Calculated properties

crystal, system, method, remark, Zr 3d binding energy shift relative to the average inside the defect-free amorphous ZrO2 [eV]
amorphous ZrO2 on amorphous Al2O3, Zr atom (bonded to 6 O at 2.05 to 2.60 Å; 2.1 Å from the defect's centre; 1.6 Å into the amorphous ZrO2 from the interface) at an O vacancy (charge 0; 1.8 Å into the amorphous ZrO2 from the interface) in a stack, HSE06 ΔSCF, atoms' shifts narrowly missed their lab check; one small model of the interface, -1.43